Computed values

crystal  symmetry  case  theory  remark  result
GaF3(CO)(g) dissociating to GaF3(g) and CO(g)  -  -  CCSD(T)//ωB97X-D3(BJ)  not checked against measurements  D_0 0.50 eV
CH3C adlayer on the Ni(111) surface  -  0.85 nm² of surface per periodic cell  rev-vdW-DF2  -  work function for an areal density of 1.2 adsorbates per nm² 4.80 eV; average Bader charge per adsorbate at a coverage of 1.2 nm⁻² -0.28 e; work function for an areal density of 3.5 adsorbates per nm² 4.09 eV; average Bader charge per adsorbate at a coverage of 3.5 nm⁻² -0.31 e; work function for an areal density of 4.7 adsorbates per nm² 3.86 eV; average Bader charge per adsorbate at a coverage of 4.7 nm⁻² -0.34 e
TiNi2Cu  Pmmn  upper face (010), I along [100], single grain, diffuse surfaces (p = 0), lattice parameters with a less than b  r²SCAN + a Boltzmann size-effect model  not checked against measurements; its bulk resistivity comes from a calculation that missed its lab check  ρ_film (5 nm, 295 K) 23.6 μΩ-cm; ρ_film (10 nm, 295 K) 16.5 μΩ-cm; ρ_film (20 nm, 295 K) 13.1 μΩ-cm
α-Al3Y  -  geometry optimized at the r²SCAN level  LAK + Boltzmann transport with a constant mean free path  the same calculation in r2SCAN missed its lab check; so anisotropic that a polycrystal's value can lie far from the mean  effective carrier density derived from the magnitude of the averaged Hall coefficient at 295 K 3.28 ×10²² cm⁻³; μ_H(295 K) per nm of mean free path 1.07 cm2/V·s
the gas-phase dissociative electron attachment e⁻ + MnCpF → MnF⁻ + Cp  -  -  r²SCAN-D4//ωB97X-D3(BJ)  not checked against measurements  thermodynamic energy threshold E_thr at 0 K 2.15 eV
bare copper(111)  -  reaction Hf(OtBu)4 → Hf(OtBu)3* + OtBu* (Hf(OtBu)4 = tetrakis(tert-butoxo)hafnium) at a full inhibitor layer of ethanol (bound by EtOH → C2H5O* + ½ H2; 4.7 per nm²), supercell area 1.48 nm², p_gas = 10 Pa  transition-state theory on r²SCAN+rVV10  not checked against measurements; the inhibitors move aside, over an unknown barrier; with estimated vibrations  log10 of the pre-exponential factor for the reaction from the adsorbed state in s⁻¹ at 250 °C 12.7; lg(k/s⁻¹) for the reaction starting from the adsorbed state, 250 °C -17.4
atomic O adlayer on Al-terminated Al3Ta(110)  -  1.4 nm² of surface per periodic cell  r²SCAN+rVV10//rev-vdW-DF2  not checked against measurements; lies above a mixture of thinner and denser layers in rev-vdW-DF2  average formation energy per adsorbate at a coverage of 4.3 nm⁻², relative to gas-phase O2 -4.20 eV; average formation energy per adsorbate at a coverage of 8.6 nm⁻², relative to gas-phase O2 -4.13 eV; average formation energy per adsorbate at a coverage of 10.8 nm⁻², relative to gas-phase O2 -4.15 eV
carbon  Fd-3m  substitutional W, ground-state structure at each charge state q  HSE06  -  min eig(P_ij), elastic dipole tensor, q = +1, E_F − E_VBM = 0 (positive for expansion) 39.8 eV; elastic dipole tensor, middle principal component, q = +1, E_F at VBM, positive if the defect expands the lattice 39.8 eV; highest principal component of the elastic dipole tensor, P_max (charge state +1, Fermi level at the valence band maximum, positive for expansion of the host) 51.5 eV